Calculated properties

1. trirutile-type Bi2MgO6(213) surface: r2SCAN meta-GGA ionization potential (IP) 6.3 eV
2. Cd2TeSe (space group P-4m2, no. 115): G₀W₀@r²SCAN (with r²SCAN's spin-orbit coupling added) calculated Eg,dir − Eg (G0W0+SOC) 0.00 eV
3. Cd2ZnS3 (space group Cmc21, no. 36), temperature: 300: r²SCAN+rVV10 c-axis κ_lat at 300 K from first-principles Boltzmann transport (r²SCAN) 8.46 W m⁻¹ K⁻¹
4. Sr2InOsO6 (space group P21/c): HSE06 hybrid DFT calculated min. direct gap 2.54 eV